Simulation summary

With r2SCAN, we obtain for PaVO5 (Pma2) a calculated bandgap of 1.93 eV.